Computed values

amorphous InGaZnO4 of low density (5.24 g/cm³), In atom (neighbours O at 2.07, 2.09, 2.13, 2.13 and 2.21 Å; nearest metal Ga at 3.03 Å; 2.12 Å from the defect) at an O vacancy (charge +1; the missing O was bonded to 2 In and 2 Zn; nearest metals In at 1.8 Å, In at 2.1 Å, Zn at 2.2 Å, Zn at 2.3 Å and Ga at 3.4 Å) by LAK on r2SCAN geometries (remark: a learned potential made the glass; this form is never the stable one in HSE06) -> net s spin on the atom (in its PAW sphere) 0.004 electrons, net p spin on the atom (in its PAW sphere) 0.015 electrons, net d spin on the atom (in its PAW sphere) 0.013 electrons